Calculated properties

NbGa<sub>3</sub>(101) (I4/mmm)/GeO<sub>2</sub>(10-11) (P3<sub>1</sub>21); r2SCAN+rVV10 with HSE06 band edges (remark: this method failed a lab check: a barrier's change between two metals on one substrate); Schottky barrier Φ<sub>n</sub>: 0.832 eV; Schottky barrier Φ<sub>p</sub>: 4.60 eV
Im-3m Cr(100) on I-42m Cu2CdSnTe4(001); r2SCAN+rVV10 with HSE06 band edges (remark: this method failed a lab check: a barrier's change between two metals on one substrate); Schottky barrier Φ<sub>n</sub>: 0.147 eV; Schottky barrier Φ<sub>p</sub>: 0.365 eV
monolayer GaSe on In(101); r2SCAN+rVV10 with HSE06 band edges (remark: this method failed a lab check: a barrier's change between two contacts, against spectra); Schottky barrier Φ<sub>n</sub>: 0.601 eV; Schottky barrier Φ<sub>p</sub>: 2.39 eV
Al(100) (Fm-3m)/NiO(100) (Fm-3m); r2SCAN+rVV10 with HSE06 band edges (remark: this method failed a lab check: a barrier's change between two metals on one substrate); Schottky barrier Φ<sub>n</sub>: 1.96 eV; Schottky barrier Φ<sub>p</sub>: 2.67 eV
Al<sub>3</sub>Sc(111) on top of BeO(10−10); r2SCAN+rVV10 with HSE06 band edges; Schottky barrier Φ<sub>n</sub>: 4.70 eV
R-3m Y2C(10-14) on Fm-3m CaF2(110); r2SCAN+rVV10 with HSE06 band edges (remark: this method failed a lab check: a barrier's change between two metals on one substrate); Schottky barrier Φ<sub>n</sub>: 1.61 eV; Schottky barrier Φ<sub>p</sub>: 7.89 eV
VIr<sub>3</sub>(100) (Pm-3m)/MgIn<sub>2</sub>S<sub>4</sub>(100) (Fd-3m); r2SCAN+rVV10 with HSE06 band edges (remark: this method failed a lab check: a barrier's change between two metals on one substrate); Schottky barrier Φ<sub>n</sub>: 0.396 eV; Schottky barrier Φ<sub>p</sub>: 2.33 eV
I4/mcm Ta2Si(101) on Pca21 HfO2(110); r2SCAN+rVV10 with HSE06 band edges (remark: this method failed a lab check: a barrier's change between two metals on one substrate); Schottky barrier Φ<sub>n</sub>: 2.10 eV; Schottky barrier Φ<sub>p</sub>: 3.94 eV